{"compound": "gas-phase reaction RuCpCl(CO)2 → RuCp(CO)2 + Cl", "method": "r2SCAN-D4//PBE0-D3(BJ)", "remark": "not checked against measurements", "ΔH_diss(298 K) of the bond [kJ mol⁻¹]": 323.4}
{"compound": "decomposition SiHF* → SiF* + H* over Si-terminated IrSi(011), indexed with b < a < c", "method": "harmonic transition-state theory on optB88-vdW//rev-vdW-DF2", "remark": "the same calculation in rev-vdW-DF2 missed its lab check on barriers", "log10 of the rate constant of the forward reaction in s⁻¹ at 200 °C": 6.7, "log10 of the rate constant of the forward reaction in s⁻¹ at 300 °C": 7.7, "log10 of the rate constant of the forward reaction in s⁻¹ at 400 °C": 8.4, "log10 of the reverse rate coefficient in s⁻¹ per surface site at 300 °C, for unit coverages of the reacting species": 8.9}
{"compound": "otherwise H-covered Si(001)-2×1", "system": "band of the antisymmetric Si-H stretch of SiH3 bonded to Ge (2 modes per cell) at the reacting site after the step SiH3Cl(g) → SiH3* + Cl* (at the two atoms of one dimer (bare Ge and bare Ge)), 2.4 nm² cell", "method": "rev-vdW-DF2", "remark": "the product may have lower forms", "intensity-weighted band centre (harmonic) [1/cm]": 2152}
{"compound": "Ru(0001) (clean surface)", "system": "surface Ru atom (bonded to 9 Ru, and to Cl of the adsorbate; level with the adsorbate-free surface's top heavy atom; one of 2 alike) beside intact adsorbed Si2Cl6, coverage 0.99 per nm²", "method": "RPBE ΔSCF on r2SCAN+rVV10 geometries", "remark": "its lab check passed, but had no case like this; at best metastable, as a reacted form is lower", "EB(Ru 3d5/2) (EF = 0, calibrated to one experimental line) [eV]": 279.70, "binding energy offset of the ruthenium 3d5/2 photoemission peak from the substrate's own peak [eV]": -0.30}
{"compound": "the gas-phase reaction Ag(hfac)(PMe3) → Ag(hfac) + PMe3", "system": "hfac: hexafluoroacetylacetonato", "method": "ωB97M-V//PBE0-D3(BJ)", "remark": "not checked against measurements", "ΔH_diss(298 K) of the bond [kJ mol⁻¹]": 159.6, "ΔG_rxn at 298 K and 1 bar [kJ mol⁻¹]": 115, "ΔG_rxn at 500 K and 1 bar [kJ mol⁻¹]": 82, "ΔG_rxn at 700 K and 1 bar [kJ mol⁻¹]": 49}
{"compound": "an O vacancy holding one H in amorphous In-Ga-Zn oxide (In:Ga:Zn = 1:1:2)", "system": "charge 0, with H bonded to Ga at 1.66 Å, Zn at 1.70 Å, and 2.67 Å from the nearest O", "method": "DFT (r2SCAN)", "remark": "a learned potential made the glass", "Bader charge of H [e]": -0.46}
{"compound": "amorphous InGaZnO_x (In/Ga/Zn molar ratio 3/2/1)", "system": "In atom (neighbours O at 2.08, 2.09, 2.12, 2.16 and 2.17 Å; nearest metal In at 3.28 Å; 4.8 Å from the defect) at an O vacancy (charge +1; the missing O was bonded to 3 In; nearest metals In at 2.1 Å, In at 2.4 Å, In at 3.2 Å, In at 3.3 Å and Ga at 3.5 Å)", "method": "DFT (r2SCAN)", "remark": "a learned potential made the glass; it may ionize in a larger cell; this form is never the stable one in HSE06", "local s spin magnetization inside the PAW sphere [electrons]": 0.009, "atomic p spin population (PAW sphere) [electrons]": 0.003, "on-site d spin population (PAW sphere) [electrons]": 0.001}
{"compound": "the aqueous equilibrium [Sn(OH)4(H2O)2] ⇌ [Sn(OH)5(H2O)]⁻ + H⁺", "method": "DLPNO-CCSD(T)/CBS//B3LYP-D4 plus ωB97M-V/SMD solvation with no outer waters and a literature proton hydration energy", "remark": "the same calculation in ωB97M-V/SMD missed its lab check; the method's mean absolute error on like measurements is 4.4 log units", "acid dissociation exponent at 25 °C": 6.7}
{"compound": "thermal ALD of CuAl2 on Al-terminated θ-CuAl2(001) from Cu(P(CH3)3)(acac), then AlI3, then H2", "system": "doses: 10 Pa for 2 s then 100 Pa for 10 s then 100 Pa for 10 s, with 5 s purges, acac: acetylacetonate", "method": "a mean-field microkinetic model on r2SCAN+rVV10//rev-vdW-DF2 (worse than guessing on published processes)", "remark": "this model missed its lab check; the precursor already loosens a ligand as it lands; the model has no sink for the precursor's carbon, so any that stays limits growth; saturation is unsure, as dense layers rebuild the surface; no growth of CuAl2, with solid Al2O3 favoured; that may be false, as this functional puts deposition too far uphill", "net GPC (Al, 400 °C) [atoms/nm²]": 0.00, "net GPC (Cu, 400 °C) [atoms/nm²]": 0.00}
{"compound": "two-atom system of uncharged Co and In in free space", "system": "lowest electronic state found, the interaction energy over the bare nuclei's repulsion", "method": "scalar-relativistic r2SCAN", "remark": "not checked against measurements; r2SCAN's free Co atom has a configuration that isn't the lowest in CCSD(T)", "φ(r = 1.6 Å)": 0.000803, "φ(r = 1.8 Å)": 0.000265, "φ(r = 2 Å)": -1.17e-05, "φ(r = 2.2 Å)": -0.000172}
{"compound": "amorphous sp²-bonded BN", "system": "reaction B-N + HF → B-F + H-N of one molecule with one B-N bond, at one 1.46 Å bond picked for a low transition state, with the attacked B bonded to 3 N, and the leaving N to 3 B at angles of 95° and 139° to the bond", "method": "rev-vdW-DF2 on r2SCAN+rVV10 geometries", "remark": "the same calculation in r2SCAN+rVV10 missed its lab check on reaction energies; the glass is a bond-switching model; other bonds change too", "ΔE_rxn (vs. free molecule + empty glass, negative = favourable) [eV]": -2.08}
{"compound": "O-site vacancy in an amorphous InGaZnO4 model cooled at 3 K/ps", "system": "168-atom sample no. 8, Fermi level at the conduction band minimum, against ½O2", "method": "HISS", "remark": "a learned potential made the glass; not checked against measurements; corrected for the glass's own relaxation", "E_f at the most stable site (q = +2) [eV]": 3.05}